First-principles data

1. Cu2In (space group Amm2, No. 38): PBE+D3(BJ) (remark: doubtful: it includes the strain energy of another functional's geometry) energy of formation 0.1 eV/atom; vs experimental value: Cu2In (η, P63/mmc): formation enthalpy = -24 kJ/mol